We ran HSE06 on r²SCAN geometries on an O atom (bonded to 1 In, 1 Ga and 1 Zn; 2.99 Å from the defect) at an O vacancy (charge 0; the missing O was bonded to 3 In and 1 Ga; nearest metals In at 1.7 Å, Ga at 1.8 Å, In at 2.4 Å, In at 2.6 Å and Zn at 3.3 Å) in reduced-density amorphous InGaZnO$_4$ (ρ = 5.53 g cm⁻³) (remark: such values missed their lab check; a learned potential made the glass; the sign means little, as η is near 1) and found that its ¹⁷O C_Q is -5.13 MHz.